Simulation summary

SevenNet-l3i5 (machine-learned potential) gives Ta4Cu2Ni in Cmmm a formation energy of -0.04 eV/atom.